Computed values

At the PBE+D3(BJ) level, a 2D sheet of rhombohedral ordered InSe0.5S0.5 in R3m, rhombohedral (4L) shows a me* of 0.17 m0.